| Crystal | Symmetry | Theory | Result |
|---|---|---|---|
| Bi10 Mo3 O24 | #5 | r²SCAN | electron density of states mass 4.3 m_e; effective density of conduction states at 300 K 2.3e+20 per cm³; distance to the next conduction band 0.00 eV; hole mass 9.2 m_e; hole density of states mass 11 m_e; effective density of valence states at 300 K 9.1e+20 per cm³ |
| Cu6 La12 O25 | #5 | r²SCAN | electron density of states mass 3.2 m_e; effective density of conduction states at 300 K 1.5e+20 per cm³; distance to the next conduction band of its spin 0.00 eV; hole mass 2.0 m_e; hole density of states mass 5.7 m_e; effective density of valence states at 300 K 3.4e+20 per cm³ |
| CrSbO4 | I-4m2 | r2SCAN+U | electron density of states mass 1.3 m_e; effective density of conduction states at 300 K 3.8e+19 per cm³; distance to the next conduction band of its spin 0.01 eV; hole mass 3.4 m_e; hole density of states mass 3.9 m_e; effective density of valence states at 300 K 1.9e+20 per cm³ |
| Cl6 Cs2 K1 U1 | #225 | r2SCAN+U | electron density of states mass 0.32 m_e; effective density of conduction states at 300 K 4.6e+18 per cm³; distance to the next conduction band of its spin 0.19 eV; distance to the conduction bottom of the other spin 0.04 eV; hole density of states mass 26 m_e; effective density of valence states at 300 K 3.4e+21 per cm³ |